formula	symmetry	method	mean radius of the first coordination shell around the arsenic site [angstrom]
Sr2CAs2BrI	Cm, no. 8	r2SCAN	1.756